Calculated properties

Calculations on Al2Zn6Mg (Immm, #71) with r²SCAN yield a (ρλ)_max (worst transport axis) of 11.2 ×10⁻¹⁶ Ω m².